parallel bilayer of GaS in AbbA AbbA stacking, 1 GPa pressure applied perpendicular to the layers, first letter is the lowest site, anion sites in capitals by rev-vdW-DF2 (remark: not checked against measurements) => ΔE (ΔH) relative to AbbA BccB stacking 104.78 meV per unit cell, perpendicular distance between facing atomic planes of neighbouring layers 3.552 Å